DFT results

sodium chromium selenide (NaCrSe$_{2}$) (space group R-3m), (11-20) facet, 3.7 Å film
functional: MACE-MPA-0 (machine-learned potential)
surface energy: 0.4 J/m²

Mg4SiGe (space group R-3m), (11-20) surface, 11.2 Å film
functional: DFT (PBE)
remark: doubtful: it includes the strain energy of another functional's geometry
surface energy: 0.8 J/m²

titanium iron sulfide (TiFeS$_{2}$) (space group P-3m1), (10-10) facet, 5.8 Å film
functional: DFT (PBE)
surface energy: 0.6 J/m²

NbPS(001) surface (space group Immm), 11.9 Å film
functional: DFT (LDA)
remark: doubtful: it includes the strain energy of another functional's geometry
surface energy: 1.5 J/m²

orthorhombic NiGe (space group Pnma), (100) surface, 10.8 Å film
functional: MACE-MPA-0 (machine-learned potential)
surface energy: 1.6 J/m²

NiZnSn$_{2}$ intermetallic (space group P-3m1), (10-10) facet, 10.8 Å film
functional: PET-OMat-S (machine-learned potential)
surface energy: 0.7 J/m²

PtNiGe2 (space group Pmc21), (010) surface, 12.1 Å film
functional: DFT (PBE)
surface energy: 1.6 J/m²

lead tin selenide (PbSn$_{4}$Se$_{5}$) (space group I4/mmm), (110) facet, 12.0 Å film
functional: r2SCAN+rVV10
remark: doubtful: it includes the strain energy of another functional's geometry
surface energy: 0.2 J/m²

Bi2O2Se (space group I4/mmm), (101) surface, 7.5 Å film
functional: DFT (PBE)
surface energy: 0.3 J/m²

In3Al2As2Sb3 (space group R3m), (11-20) surface, 6.7 Å film
functional: PET-MAD-S 1.6 (machine-learned potential)
surface energy: 0.6 J/m²

rock-salt zirconium nitride(001) surface (space group Fm-3m), 4.6 Å film
functional: revPBE
remark: doubtful: it includes the strain energy of another functional's geometry
surface energy: 1.2 J/m²

tantalum tungsten nitride (TaWN$_{2}$) (space group Pmn2$_{1}$), (100) facet, 9.2 Å film
functional: WC
remark: doubtful: it includes the strain energy of another functional's geometry
surface energy: 1.7 J/m²

rutile titanium dioxide(001) surface (space group P4$_{2}$/mnm), 7.4 Å film
functional: revTPSS
remark: doubtful: it includes the strain energy of another functional's geometry
surface energy: 1.8 J/m²
experiment: TiO2 (rutile, P42/mnm): mean surface energy 2.2 J/m² (calorimetry)

In$_{3}$PAsSb(11-20) surface (space group P3m1), 6.5 Å film
functional: SevenNet-0 (machine-learned potential)
surface energy: 0.4 J/m²

BaCo2As2 (space group I4/mmm), (101) surface, 11.1 Å film
functional: PW91
remark: doubtful: it includes the strain energy of another functional's geometry
surface energy: 1.0 J/m²

MgHgSeTe(11-20) surface (space group R3m), 4.4 Å film
functional: DFT (r2SCAN)
remark: doubtful: it includes the strain energy of another functional's geometry
surface energy: 0.2 J/m²